DFT results

AlGa2BN4 [Amm2] by DFT (PBEsol) => low-frequency dielectric constant 18.3